Calculated properties

Task: estimate the r²SCAN-D4/SMD//B3LYP-D4 with no outer waters result for the aqueous conversion of [Y(C2O4)2(H2O)4]⁻ (dodecahedral, singlet, ligand bound by 4 carboxyl O) to [Y(C2O4)2(H2O)5]⁻ (capped square antiprismatic, singlet, ligand bound by 4 carboxyl O) (balanced by liquid water; ligand, in any protonation state: oxalate) (remark: not checked against measurements).
Answer: standard Gibbs energy change at 25 °C 18.5 kJ/mol

Task: estimate the r²SCAN result for Cr substituting for Ge at an undissociated screw dislocation in germanium (Fd-3m) (Burgers vector 1/2⟨110⟩, line along ⟨110⟩, core structure: glide set, reconstructed with a double period, one defect per 16.1 Å of line).
Answer: distance from Cr to its nearest atom (at the core, charge -1) 2.39 Å, Löwdin charge of Cr (at the core, charge -1) 0.79 e, Hirshfeld moment of Cr (at the core, charge -1) 3.37 μB, distance of its best site from the core's centre (charge -1) 0.6 Å and excess Voronoi volume of its best site in the clean core (charge -1) 5.3 %

Task: estimate the r²SCAN with HSE06 band edges result for an iron-for-niobium substitution (Fe_Nb) in B-diniobium pentoxide (C2/c) (remark: less sure for a partly filled d or f shell; the host's gap is unsure; this method missed its lab check).
Answer: transition level above valence band (+6/+3) 0.99 eV, transition level below conduction band (+6/+3) 3.07 eV, transition level above valence band (-2/-3) 3.57 eV and transition level below conduction band (-2/-3) 0.49 eV

Task: estimate the r²SCAN + T-matrix result for an iron-for-boron substitution (Fe_B) in zinc-blende boron nitride (q = +1) (remark: not checked against measurements; the defect's scattering is probably a little low; a charged defect's resonance can depend on the cell's size).
Answer: lowest resonant phonon-scattering frequency (sharp or broad, from the scattering phase shifts) 8.0 THz

Task: estimate the r²SCAN result for a lead-for-aluminum substitution (Pb_Al) in ScAl7N8 (Cm) (atomically ordered alloy, substitution at the 2a Wyckoff site, 4 neighbouring N atoms, average site–N distance 1.91 Å).
Answer: Bader charge of the Pb atom (defect charge +1) 1.57 e, Bader charge of the Pb atom (defect charge 0) 1.17 e, Bader charge of the Pb atom (defect charge -1) 0.93 e and Bader charge of the Pb atom (defect charge -2) 0.48 e

Q: What does RPBE on rescaled r²SCAN geometries give for an isolated [110] nanowire with a diameter of 0.62 nm, made of Al2Sc (Fd-3m) (periodic Al6Sc3 cell of 9 atoms, current parallel to the wire, at 300 K) (remark: not checked against measurements; functionals differ widely on its moments)?
A: The ballistic conductance is 1.71 G₀, the ballistic conductance per cross-sectional area is 0.428 ×10¹⁵ S/m², the ratio to the bulk's ballistic conductance per area is 0.802, the ratio to the bulk's conductivity (at the same constant relaxation time) is 0.508 and the share of the ballistic conductance in the majority spin channel is 17 %.

Q: What does harmonic transition-state theory on r²SCAN+rVV10//rev-vdW-DF2 give for the reaction TaCl5* → TaCl4* + Cl* on Si-terminated TaSi2(10-12) precovered with 6.5 CH3 per nm² (1.53 nm² cell) (remark: the same calculation in rev-vdW-DF2 missed its lab check on clean surfaces' barriers; the surface itself rearranges; the layer rearranges into a higher form than its reference, and a lower one may exist; getting through the layer probably has a higher barrier; no saddle, and the path may rise further; may be too fast, as any rise to the separated fragments isn't counted)?
A: The log10 of the forward rate constant in s⁻¹ (200 °C) is 2.6, the log10 of the forward rate constant in s⁻¹ (300 °C) is 3.8, the log10 of the forward rate constant in s⁻¹ (400 °C) is 4.7 and the log10 of the reaction probability per collision from the gas (300 °C, if the layer doesn't block it) is -6.4.

Q: What does transition-state theory on PBEsol give for a lone Mn adatom at a step of V(110) whose edge runs along a close-packed row (remark: the same calculation in r2SCAN+rVV10 missed its lab check on barriers; functionals disagree on its spin; the prefactor is assumed, and may be tenfold off)?
A: The rate per path of descending the step by exchange (25 °C) is 1.8e+09 s⁻¹, the rate per path of descending the step by exchange (100 °C) is 7.6e+09 s⁻¹, the rate per path of descending the step by exchange (250 °C) is 3.9e+10 s⁻¹ and the rate per path of descending the step by exchange (400 °C) is 9.5e+10 s⁻¹.

Q: What does HSE06 (partly with r²SCAN force constants) + T-matrix give for a substitutional vanadium atom in cubic diamond (carbon) (net charge: -1, number of unpaired electrons: 2) (remark: not checked against measurements; leaves out scattering by the defect's spin or reorientation; from a small supercell, whose images affect the defect strongly)?
A: The lowest resonant phonon-scattering frequency (sharp or broad, from the scattering phase shifts) is 6.9 THz.

Q: What does transition-state theory on RPBE//r²SCAN+rVV10 give for the ligand transfer F* + AlCl2(CH3) → Cl* + AlFCl(CH3), which hands Cl to a top Zr atom (originally bonded to 5 F and 3 O) on F-covered monoclinic ZrO2(-111), 18.0 F atoms/nm² (1.33 nm² surface cell) (remark: r2SCAN+rVV10 missed its lab check on barriers; a higher saddle may lie on the way; the barrier may be largely the molecule's release from another site; the products lie above the transition state; the starting site has a lower form; the surface is metastable, as it has a lower form)?
A: The log10 of the rate of crossing the barrier in s⁻¹ (from the gas at 1 Torr, per free site, 350 °C) is -3.1.

Task: estimate the DD-PBE0 on HSE06 geometries result for a rhenium-for-silicon substitution (Re_Si) in α-quartz silicon(IV) oxide (charge +2, spin 1/2, about C2 symmetry, nucleus: O with 2 Si at 1.58 to 1.63 Å, 4.08 Å from the atom with the most spin, mean of 2 alike).
Answer: isotropic ¹⁷O hyperfine coupling a -0.74 MHz, axial ¹⁷O hyperfine coupling b (A∥ = a + 2b) -0.63 MHz, quadrupole coupling eQVzz/h of ¹⁷O -5.69 MHz and net spin on the atom (in its Voronoi cell) 0.002 electrons

Q: What does r²SCAN+SOC give for HfOsGe (P-62m) (remark: not checked against measurements; the lattice has imaginary phonons at 295 K in one or more functionals)?
A: The ballistic conductance per area (across the (0001) plane) is 0.754 ×10¹⁵ S/m², the ballistic conductance per area (across the (10-10) plane) is 0.222 ×10¹⁵ S/m², the ballistic conductance per area (across the (11-20) plane) is 0.221 ×10¹⁵ S/m², the ballistic conductance per area (across the (10-11) plane) is 0.656 ×10¹⁵ S/m² and the ballistic conductance per area (mean over all planes) is 0.463 ×10¹⁵ S/m².